Simulation summary

wurtzite GaN (P6_3mc), complex of Fe incorporated on the Ga sublattice and Al incorporated on the Ga sublattice, charge 0, spin 5/2, about C1 symmetry, nucleus: Ga with 4 N at 1.95 Å, 3.2 Å from the atom with the most spin by PBEsol on HSE06 geometries (remark: the isotropic part lacks core polarization) -> ⁶⁹Ga isotropic hyperfine coupling 10.3 MHz, b(⁶⁹Ga) (axial hf term, A∥ = a + 2b) 1.18 MHz
β-Ga2O3 (C2/m), F on O's site next to Ti on Ga's site, charge +1, spin 1/2, on the O site with 3 Ga at a mean 1.91 Å and the Ga site with 6 O at a mean 2.00 Å, about C1 symmetry, nucleus: Ga with 5 O at 1.91 to 2.00 Å, 3.25 Å from the atom with the most spin by DD-PBE0 on HSE06 geometries (remark: the isotropic part lacks core polarization) -> ⁶⁹Ga isotropic hyperfine coupling 36.9 MHz, b(⁶⁹Ga) (axial hf term, A∥ = a + 2b) 0.91 MHz